First-principles data

## MgCePd2P2 in P-3m1
r²SCAN+rVV10 results
remark: doubtful: the gap is so narrow that the bands may be crossed or inverted
calculated Eg: 0.12 eV